Calculated properties

formula  space group  functional  formation enthalpy [eV/atom]
TiNb3  P4/mmm  DFT-r2SCAN  0.04
monoclinic BeRbTe3Ti  P2_1/m  r²SCAN+rVV10  -0.84